DFT results

GeH/PtSe<sub>2</sub> heterobilayer by r2SCAN+rVV10 -> binding energy 8.87 meV/Å², spacing 2.67 Å, interface dipole -0.0230 eV
InSe/MoSe<sub>2</sub> heterobilayer by HSE06 with r2SCAN's spin-orbit shift -> calculated lower sheet's gap 1.79 eV, calculated upper sheet's gap 2.39 eV
Pnnm CaBr2(010) on P-3m1 MgAl2C2(10-11) by r2SCAN+rVV10 -> work of separation 0.258 J/m², shortest distance across 2.59 Å, interface dipole 0.765 eV
tetragonal FePt(001)/tetragonal CdZnTe<sub>2</sub>(001) [zincblende (100)] interface by r2SCAN+rVV10 -> shortest distance across 2.49 Å, interface dipole -0.586 eV
cubic CaO(100)/rhombohedral YOF(0001) heterostructure by r2SCAN+rVV10 with HSE06 band edges -> valence offset (film less substrate) 1.77 eV, conduction offset (film less substrate) 0.421 eV
MgI2 on SbI3 by r2SCAN+rVV10 with HSE06 band edges -> electron barrier from the lower sheet into the upper 1.53 eV
cubic MgSe(100)/tetragonal MgAs<sub>4</sub>(101) heterostructure by r2SCAN+rVV10 with HSE06 band edges -> valence offset (film less substrate) -1.17 eV, conduction offset (film less substrate) -0.0327 eV
tetragonal InGaP<sub>2</sub>(100) [zincblende (110)]/cubic PbS(100) heterostructure by r2SCAN+rVV10 with HSE06 band edges -> valence offset (film less substrate) -0.152 eV, conduction offset (film less substrate) 1.19 eV
1:2 ordered perovskite Ba<sub>3</sub>MgNb<sub>2</sub>O<sub>9</sub>(0001)/hexagonal WSe<sub>2</sub>(0001) heterostructure by r2SCAN+rVV10 with HSE06 band edges -> valence offset (film less substrate) -0.0225 eV, conduction offset (film less substrate) 2.82 eV
orthorhombic Rh<sub>2</sub>O<sub>3</sub>(100)/monoclinic YTaO<sub>4</sub>(001) heterostructure by r2SCAN+rVV10 with HSE06 band edges -> valence offset (film less substrate) 2.06 eV, conduction offset (film less substrate) -1.01 eV
4H-SiC channel with an a-Sm<sub>0.7</sub>Zn<sub>0.3</sub>O<sub>1.35</sub> dielectric by r2SCAN (remark: a learned potential made the glass) -> insulator density 6.73 g/cm³, insulator's optical permittivity 3.97
rhombohedral MoB<sub>2</sub>(10-14)/rhombohedral RbHoS<sub>2</sub>(10-14) interface by r2SCAN+rVV10 (remark: this method failed a lab check: work of separation) -> work of separation 1.04 J/m²
orthorhombic BaZnF<sub>4</sub>(010) with a C49 ZrSi<sub>2</sub>(021) overlayer by r2SCAN+rVV10 with HSE06 band edges (remark: this method failed a lab check: a barrier's change between two metals on one substrate) -> electron barrier 2.13 eV, hole barrier 5.04 eV
P42/mnm MgF2(100) on R3m KBrO3(11-20) by r2SCAN+rVV10 -> work of separation 0.571 J/m², shortest distance across 2.13 Å, interface dipole 2.27 eV
trigonal CaI<sub>2</sub>(0001)/hexagonal MoTe<sub>2</sub>(0001) heterostructure by r2SCAN+rVV10 with HSE06 band edges -> valence offset (film less substrate) -1.85 eV, conduction offset (film less substrate) 1.22 eV
cubic Ca(110)/rhombohedral BiAlO<sub>3</sub>(11-20) interface by r2SCAN+rVV10 -> shortest distance across 2.17 Å
bcc V(100)/cubic LaP(100) interface by r2SCAN+rVV10 -> shortest distance across 2.49 Å, interface dipole 0.446 eV
R-3m RbHoSe2(10-14) on P-43m Cu3VS4(110) by r2SCAN+rVV10 with HSE06 band edges (remark: 4f levels left out) -> valence offset (film less substrate) -0.273 eV, conduction offset (film less substrate) 0.289 eV
Fm-3m LiF(100) on Fd-3m Si(110), fit 4 by r2SCAN+rVV10 with HSE06 band edges -> valence offset (film less substrate) -5.67 eV, conduction offset (film less substrate) 5.06 eV
LaOCl on ZrSeS by r2SCAN+rVV10 with HSE06 band edges (remark: this method failed a lab check: barrier for holes) -> hole barrier from the lower sheet into the upper 1.78 eV
a-HfO<sub>2</sub> covered by Mg<sub>3</sub>Ir by r2SCAN (remark: a learned potential made the glass; this method failed a lab check: effective work function on HfO₂) -> effective work function 3.31 eV
M-LiTa<sub>3</sub>O<sub>8</sub>(010)/tetragonal BaS<sub>3</sub>(001) interface by r2SCAN+rVV10 -> work of separation 0.572 J/m², shortest distance across 2.50 Å, interface dipole 0.351 eV
Ga on amorphous SiO2 by r2SCAN with HSE06 band edges (remark: a learned potential made the glass; doubtful) -> hole barrier 5.04 eV
I-42m Zr3GeO8(001) on Fd-3m C(100) by r2SCAN+rVV10 -> work of separation 3.05 J/m², shortest distance across 1.39 Å, interface dipole -0.901 eV